First-principles data

Within r2SCAN, H interstitial in 3:1:2 (In:Al:Zn) amorphous In-Al-Zn oxide (H attached to In (1.86 Å) and a second In (1.97 Å), 2.87 Å from the closest O, charge state q = -1) (remark: a learned potential made the glass; this method's wavenumbers just missed their lab check) is found to have a highest harmonic wavenumber of H of 1438 1/cm and a Bader charge of H of -0.45 e. The reaction Al-O + CH3OH → Al-OCH3 + H-O of one molecule with one Al-O bond in vitreous LaAlO3 (for the bond that gave the lowest TS in the search) was studied in r2SCAN+rVV10 (remark: barely checked against measurements; a learned potential made the glass; probably about 0.2 eV too low, to judge by coupled cluster on molecules; the search is unsure in glasses with a metal; the molecule may have easier ways to react; the attacked bond doesn't fully break), where its ΔE‡ relative to the molecule's lowest minimum beside the bond equals 0.41 eV. a near-interfacial V_Si center in a Si2N2O-on-Si(001) stack (2.1 Å into the Si from interface 2, at a site bonded to 4 Si) was studied in HSE06 (remark: one site in one model), where its net spin moment, q = -1 equals 1 Bohr magnetons, its shortest Si···Si separation across the vacancy, charge state -1 equals 2.50 angstrom and its peak single-atom spin from Hirshfeld population analysis, on Si, in the -1 charge state equals 0.34 Bohr magnetons. Within ωB97X-D3(BJ), gaseous MoH2(cyclo[C(CH2CH2)CHCHCHCH])(EtCp) is found to have a permanent electric dipole moment (μ) of 1.73 D. Magnesium incorporated on the silicon sublattice (Mg_Si) in 3C-silicon carbide (μ_tot(q = 0) = 2 μB, μ_tot(q = -1) = 1 μB) was studied in r2SCAN (remark: other motions may carry the capture; the carrier moves to other atoms on the way, and a lower barrier may exist; such barriers missed their lab check, and real ones can be far lower), where its Marcus-theory energy barrier to electron capture, initial charge 0 equals 1.18 eV. Within r2SCAN+rVV10, the reaction O-H* + VCp2 → O-V(C5H5)* + CpH (first ligand exchange) on α-cristobalite SiO2(101) with 4.9 single silanols per nm² (1.63 nm² cell) (remark: a second program differs on some of this step's energies) is found to have a V-O internuclear distance across the new bond in the optimized product structure of 1.87 angstrom. Within rev-vdW-DF2, the In_4 cluster on a 1T-PtSe2 monolayer (lowest-lying isomer found, unreacted with the support) (remark: the same calculation in r2SCAN+rVV10 missed its lab check) is found to have a cluster binding energy per atom vs. separated adatoms on the surface (positive = bound) of 0.07 eV, an E_detach (one atom to an isolated adatom) of 0.20 eV, a per-atom atomization energy of the supported cluster, to free atoms and the bare surface of 1.89 eV and a fragmentation energy into adsorbed clusters of 2 and 2 atoms of 0.36 eV. CH3CH(CH3)OH(a) → CH3CH(CH2)OH(a) + H(a) on the Rh(111) surface with a preadsorbed fluorine density of 9.9 atoms/nm² (1.01 nm² surface supercell) was studied in harmonic transition-state theory on RPBE//rev-vdW-DF2 (remark: any barrier to entering the layer is left out; may be too fast, as any rise to the separated fragments isn't counted), where its log10 of the reactive sticking coefficient at 300 °C, neglecting site blocking by the layer equals -11.9. An O atom (bonded to 3 In and 1 Ga; 3.33 Å from the defect) at an O vacancy (charge 0; the missing O was bonded to 2 In and 2 Ga; nearest metals Ga at 1.5 Å, In at 1.8 Å, In at 2.2 Å, Ga at 2.5 Å and Ga at 3.7 Å) in amorphous In-Ga oxide (In:Ga = 1:2) was studied in HSE06 on r2SCAN geometries (remark: such values missed their lab check; a learned potential made the glass), where its C_Q (e²qQ/h) of ¹⁷O equals 2.92 MHz. Within r2SCAN-D4/SMD//B3LYP-D4, the splitting of the silicon model compound SiH2(SiH3)-SiH3 at the Si-Si bond by the OH⁻ anion in water (associative attack at 1 molar etchant, with 2 more water molecules included explicitly) (remark: this method missed its lab check; the change with temperature is unreliable) is found to have a log10(k_Eyring/s⁻¹) per bond at 80 °C with 1 mol/L etchant of 5.6. Within optB88-vdW//rev-vdW-DF2, (CH3)3CNH2 adsorbate on Ru(0001) predosed with 1.3 dmpd per square nanometre (1.59 nm² cell, dmpd: 2,4-dimethylpentadienyl) (remark: the same calculation in rev-vdW-DF2 missed its lab check on clean surfaces) is found to have an Ead (negative = bound) of -1.35 eV. Randomly distributed P_Al substitutional defects in tetragonal copper dialuminide [I4/mcm, #140] (defect-to-lattice-site ratio 2.9:100, corresponding to 4% of the aluminum positions) was studied in PBEsol, where its RMS atomic displacement from lattice sites equals 0.06 angstrom and its maximum principal strain of any cell against the equal-volume ideal crystal, uncertainty up to 2 percentage points equals 0.8 %. interstitial oxygen close to the interface of m-HfO2(001) with amorphous SiO2 (5.4 Å from interface 2 in a-SiO2, bonded to 2 Si for q = 0 and to 2 Si for q = -2) was studied in HSE06 (remark: one site in one model; a metastable level; the defect moves or rebonds away from this site; this method missed its lab check; includes rebonding), where its ΔQ (0/-1) equals 22.7 amu^½ Å. Within HISS, Mn on C's site in C [Fd-3m] (net spin 2 μB at charge +1 and 1 μB at charge 0) (remark: such values missed their lab check) is found to have a relaxation energy in charge state +1, from the equilibrium geometry of charge state 0 of 0.06 eV, a dimensionless Huang–Rhys coupling constant S for the defect relaxing in charge state +1 from its charge 0 geometry of 0.49, an effective phonon energy at charge +1, +1/0 configuration coordinate of 113 meV, a relaxation energy in charge state 0, from the equilibrium geometry of charge state +1 of 0.06 eV, a dimensionless Huang–Rhys coupling constant S for the defect relaxing in charge state 0 from its charge +1 geometry of 0.49 and an effective phonon energy at charge 0, +1/0 configuration coordinate of 116 meV. Within HSE06, Co on Si's site in Si2N2O [Cmc21] (charge 0, spin 5/2, about C1 symmetry, nucleus: Si with 1 O at 1.62 Å and 3 N at 1.71 to 1.73 Å, 2.98 Å from the atom with the most spin) (remark: the isotropic part lacks core polarization) is found to have a ²⁹Si HFC Axx (principal value of smallest magnitude) of -0.39 MHz, a ²⁹Si A-tensor principal component of second-largest magnitude of -0.71 MHz and a ²⁹Si HF tensor principal value Aii (largest in magnitude) of -2.54 MHz. Within r2SCAN, an O atom (of a hydroxyl; neighbours Zn at 2.02 Å (which has 4 O), Zn at 2.10 Å (4 O), Zn at 2.10 Å (4 O); H at 0.968 Å; 0.97 Å from the defect) at an O vacancy holding two H (charge +2; as one H on metal and a hydroxyl; the missing O was bonded to 1 Ga and 3 Zn; nearest metals Ga at 1.8 Å, Zn at 1.9 Å, Zn at 2.5 Å, Ga at 3.2 Å and Zn at 3.2 Å) in a-GaZnO (Ga:Zn = 1:5) (remark: such values missed their lab check; a learned potential made the glass) is found to have a C_Q (e²qQ/h) of ¹⁷O of -6.77 MHz and a ηQ of 0.40. Within r2SCAN+rVV10, cation-codoped polar orthorhombic HfO2 containing La (6.25% of cation sites) and V (6.25% of cation sites) (zero stress, single Hf28La2V2O64 SQS cell, homogeneous polarization switching with polar and spacer layers interchanged) is found to have an anion switching displacement relative to the cations (mean) of 0.476 angstrom and an effective charge per anion over the polarization reversal path of -1.94 e. Within PBE0-D3(BJ)//ωB97X-D3(BJ), the gas-phase ion-pair dissociation e⁻ + TaCl4(NiPr2) → TaCl3(NiPr2)⁺ + Cl⁻ + e⁻ (remark: not checked against measurements) is found to have a thermochemical reaction threshold ΔE(0 K) of 6.30 eV. Within PBEsol on HSE06 geometries, antimony on a lattice site neighboring platinum on a lattice site (Sb_Si–Pt_Si) in diamond cubic silicon [Fd-3m, #227] (charge 0, spin 1/2, about Cs symmetry, nucleus: Si with 3 Si at 2.33 to 2.35 Å and 1 Sb at 2.53 Å, 4.07 Å from the atom with the most spin) is found to have a net unpaired spin inside the atomic Voronoi polyhedron of 0.031 electrons. The tantalum interstitial (Ta_i) in cubic scandium oxide was studied in DD-RSH-CAM (remark: a lower state may be missing; an unsure finite-size correction; this method missed its lab check on levels), where its FWHM at 300 K of the luminescence from electron capture by a centre of charge +5 equals 0.73 eV. A Ga vacancy (charge +3; 6.1 Å into the GaN from the interface at the Ga face (0001) of GaN; nearest its centre are N at 0.2 Å, N at 1.6 Å and N at 1.6 Å) in a stack of Al2O3 on GaN(0001) was studied in PBEsol on HSE06 geometries (remark: atoms' shifts narrowly missed their lab check; one small model of the interface; the glass has partly ordered; atoms move off their sites), where its initial-state Ga 2p binding-energy shift caused by the defect (mean over 2 atoms 3.1 Å from the defect's centre, the highest in value of 3 sorts there) equals 1.14 eV, its defect-induced initial-state Ga 2p binding-energy shift averaged over 2 atoms 3.2 Å from the defect center (lower-valued of 2 site types at that distance) equals 0.84 eV, its defect-induced chemical shift of the gallium 2p binding energy (initial state, one atom, higher-valued of 2 environments at 3.2 Å from the defect centre) equals 0.93 eV, its initial-state N 1s binding energy shift due to the defect, for a single atom 3.2 Å from the defect centre equals 0.62 eV, its defect-induced Ga 2p XPS binding energy shift in the initial-state approximation, averaged over 2 atoms located 3.5 Å from the center of the defect equals 1.68 eV and its initial-state N 1s binding energy shift due to the defect, for a single atom 3.7 Å from the defect centre equals 1.18 eV. Within HSE06 (relaxed in HSE06), a-Sn-Zn-O (Sn:Zn = 1:2) containing an H_i defect (EF at CBM, ½H2 as reference state, 154-atom structure no. 1) (remark: a learned potential made the glass; not checked against measurements) is found to have a defect formation energy at the lowest-energy site, q = +1 of -1.15 eV and a defect formation energy at the lowest-energy site (q = -1, only the hydride counted for q = -1) of 0.33 eV. Within HISS, a V_S–N complex near the a-SiO2/1L-MoS2 interface (1.5 Å from interface 1, on the MoS2 monolayer side) (remark: one site in one model; a nearby site is lower; a lower state of another sort isn't counted; includes a wider rearrangement of the stack; not checked against measurements) is found to have a binding energy of N relative to the free atom (positive = bound), Fermi energy at the conduction band edge of monolayer MoS2 of 5.73 eV. Manganese incorporated on the hafnium sublattice (Mn_Hf) in HZO [Pc, #7] (polar orthorhombic phase, Hf and Zr in alternate (001) planes, charge -2, spin 5/2, about C1 symmetry, nucleus: Mn with 6 O at 2.09 to 2.34 Å, part of the defect and with the most spin) was studied in DD-PBE0 on HSE06 geometries (remark: transition-metal guests' couplings missed their lab check; the orbital term is left out, and may be large), where its ⁵⁵Mn isotropic hyperfine coupling constant equals -158 MHz and its dipolar part T of the ⁵⁵Mn hyperfine interaction (A∥ = a_iso + 2T) equals 0.91 MHz. Within HISS, Si occupying one C site near the interface between (1-100)-oriented 4H-SiC and its SiO2 overlayer (1.9 Å into the 4H-SiC from interface 1, at a site bonded to 4 Si, Fermi level at the VBM of 4H-SiC, against Si and graphite) (remark: one site in one model; not checked against measurements) is found to have a formation energy of the +2 charge state of 4.10 eV, a formation energy of the +1 charge state of 3.70 eV and a formation energy of the 0 charge state of 4.12 eV. Within binary-encounter-Bethe (BEB) theory on Hartree-Fock orbitals with an ωB97M-V threshold, gaseous WBr5 (name: tungsten pentabromide) (remark: not checked against measurements; its ionization threshold is unsure) is found to have a σ_ion (total, electron impact, 10 eV) of 0.134 Å² and a σ_ion (total, electron impact, 12 eV) of 0.888 Å². an antiparallel bilayer of H-WTe2 in AbA BaB stacking (sites lettered from the bottom, anions in capitals) was studied in HSE06 on r2SCAN+rVV10 geometries (remark: not checked against measurements), where its VB edge position at K relative to E_vac on the upper side equals -4.948 eV, its layer 1 contribution to the VBM (layers counted from the bottom) equals 50 %, its layer 2 contribution to the VBM (layers counted from the bottom) equals 50 %, its conduction band minimum at K relative to the top vacuum level equals -3.529 eV, its layer-resolved CBM weight (layer 1, numbered bottom to top) equals 50 % and its layer-resolved CBM weight (layer 2, numbered bottom to top) equals 50 %. The reaction H2O(g) → OH* + H* (dissociative adsorption) at two atoms of one trimer (bare As and bare As) on bare GaAs(111)B-(2×2) (surface cell area 1.66 nm²) was studied in ωB97M-V//r2SCAN+rVV10 (remark: not checked against measurements), where its energy of adsorption before reaction, with negative values for bound states equals -0.25 eV. Within ωB97M(2) with measured sublimation enthalpies and rev-vdW-DF2's formation energy of the solid, the reaction Ti(N(CH3)2)3Cp(g) + 13 AlH(CH3)2(g) → Al3Ti(s) + Al(CH3)2Cp(g) + 9 Al(CH3)3(g) + 3 HCN(g) + 19/2 H2(g) (remark: the same calculation in ωB97M-V missed its lab check) is found to have a heat of reaction at 298 K (ΔH) of -0.86 eV. Within r2SCAN, manganese incorporated on the gallium sublattice neighboring cadmium incorporated on the gallium sublattice (Mn_Ga–Cd_Ga) in wurtzite gallium nitride (minimum-energy configuration at every charge state) (remark: not checked against measurements) is found to have a (0/-1) defect level above the top of the valence band of 1.25 eV, a pressure coefficient of the (0/-1) charge transition level with respect to the valence band edge of 12 meV/GPa and a pressure coefficient of the (0/-1) transition level relative to the conduction band, as depth below the CBM of 24 meV/GPa. Randomly distributed Cu_Al substitutional defects in cubic aluminum [Fm-3m, #225] (concentration of 25.0 per 100 host sites) was studied in r2SCAN on PBEsol geometries, where its density of states at the Fermi level equals 0.32 states/(eV atom). scission of surface-bound Mo(CH2CHCH2)3(CH2CHCH) into surface-bound Mo(CH2CHCH2)3 and CH2CHCH on Mo(110) predosed with O to 9.1 atoms/nm² (1.75 nm² surface supercell) was studied in RPBE//rev-vdW-DF2 (remark: this method puts whole depositions too far uphill), where its reaction energy with each species adsorbed separately equals -0.68 eV.